First-principles data

YHfZr7Al3 (space group P21/m)
functional: DFT-r2SCAN
theoretical density: 6.34 g/cm3
energy relative to competing phases: 72 meV per atom
E_coh: 5.33 eV atom⁻¹
total density of states (TDOS) at E_F: 0.92 per eV per atom